DFT results

We ran r2SCAN on Mn2S3 (R-3c) (at 1.5 GPa) and found that its net spin moment is 0.00 Bohr magnetons per atom.
When Ga8TeSe4S3 (P3m1) is calculated with HSE06+D3, the volume is 24.6 Å^3/atom.
When AgS2TaO7 (Cmcm) is calculated with vdW-DF2, the threshold energy for strong absorption (10 per micrometer) is 3.896 eV, the reflectance R at λ = 589 nm is 13.95 %, the index of refraction n for 589 nm light is 2.192, the k at 589 nm is 0.000, the index of refraction n for 193 nm light is 1.886 and the k at 193 nm is 1.140.
When TlKCl2 (R-3m) is calculated with MS2, the volume is 32.2 Å^3/atom.